Calculated properties

Calculations on tetragonal Hf2Fe5GeB2 [P4/mbm, #127] with r2SCAN + SOC yield a boron orbital moment m_orb for S ∥ c of -0.001 μB and a B orbital magnetic moment (spin quantization axis along a) of -0.002 μB. Calculations on orthorhombic CaY2S4 [Pnma, #62] with r2SCAN + SOC yield a Seebeck tensor component S_aa at 900 K without doping of -738 uV/K, an undoped b-axis Seebeck coefficient at 900 K of -940 uV/K and a Seebeck tensor component S_cc at 900 K without doping of 430 uV/K.